Computed values

[LDA] Ir3Ru in Cmmm: density of states within about 0.2 eV of the Fermi level = 0.907 states/eV per atom, mean Fermi velocity = 6.490 10⁵ m/s
[LDA] HfS2Se4W2 in P3m1: density of states within about 0.2 eV of the Fermi level = 0.321 states/eV per atom
[SOGGA] Al2RuW in I4/mmm: density of states within about 0.2 eV of the Fermi level = 0.707 states/eV per atom, mean Fermi velocity = 5.282 10⁵ m/s
[WC] CuMoNi2 in I4/mmm: density of states within about 0.2 eV of the Fermi level = 1.121 states/eV per atom, mean Fermi velocity = 1.955 10⁵ m/s
[optB88-vdW] Mg2Y3Ag in P4/mmm, on the lattice of Mg2Sc3Ag: density of states within about 0.2 eV of the Fermi level = 0.838 states/eV per atom
[rev-vdW-DF2] C3Ti4 in I4/mmm: density of states within about 0.2 eV of the Fermi level = 0.380 states/eV per atom
[r2SCAN-L] ThCr2Si2-type As2LaNi2, biaxially strained by +1.5% in the (001) plane, cell otherwise fixed: density of states within about 0.2 eV of the Fermi level = 0.560 states/eV per atom
[r²SCAN] AlCa3In2 in Cmmm: density of states within about 0.2 eV of the Fermi level = 0.398 states/eV per atom, Drude plasma energy (mean over directions) = 6.018 eV, resistivity times mean free path, ρλ (mean over directions) = 13.06 10⁻¹⁶ Ω m²